HSE gives Cu4Ge2SeSTe4 [Cm] a computed VBM–CBM gap of 0.00 eV.
TASK predicts that NiMg2O4 [Cmmm] (on the lattice of Mg2PdO4) has a computed VBM–CBM gap of 1.73 eV.
CAM-B3LYP gives In2NaBr3 [Immm] (Immm order) a computed VBM–CBM gap of 4.89 eV.
rVV10 predicts that ordered Sc0.6Ga0.4N [I-4m2] (-3.6% biaxial strain in the (001) plane) has a computed VBM–CBM gap of 1.72 eV.
rVV10 gives C5Cl3MnO5Sn [P21/c] a computed VBM–CBM gap of 3.08 eV.
optB88-vdW gives MoHfSe4 [Cm] a computed VBM–CBM gap of 0.00 eV.
GW (G0W0 from r2SCAN) predicts that CdSiP2 [I-42d] (-0.8% uniaxial strain along [110]) has a computed VBM–CBM gap of 2.06 eV. In experiments on unstrained CdSiP2 (I-42d), the band gap is 2.2 eV.
HSE predicts that LiNbO3-type ZnSnO3 [R3c] (+1.2% uniaxial strain along [1-100]) has a computed VBM–CBM gap of 3.10 eV. As measured, unstrained ZnSnO3 (R3c) has a band gap of 3.4 eV.